Calculations on Ni diffusion along the Σ9 (221)[1-10] STGB in fcc Cu with r2SCAN (remark: this method missed its lab check) yield an energy of the substitutional Ni above the most stable state of Ni there of 0.00 eV, an energy of the pair of substitutional Ni and a vacancy on Cu sites above the most stable state of Ni there of 0.69 eV and an energy of the Ni interstitial or interstitialcy above the most stable state of Ni there of 0.96 eV.